Computed values

compound	case	method	remark	result
cubic zinc-blende AlN with 25% of the cations substituted by Mg and 25% by Ge	stress-free, one quasi-random Al24Mg12Ge12N48 cell	LDA	not checked against measurements	energy relative to the wurtzite phase 38.2 meV per formula unit
zircon (ZrSiO₄)	oxygen-site nitrogen, charge +3, spin 1, about C1 symmetry, nucleus: N with 1 O at 1.29 Å and 2 Zr at 2.54 to 2.89 Å, part of the defect and with the most spin	HSE06	this charge is never the stable one; a lower, rearranged state exists	local p-channel spin population (PAW-sphere projection) 1.040 electrons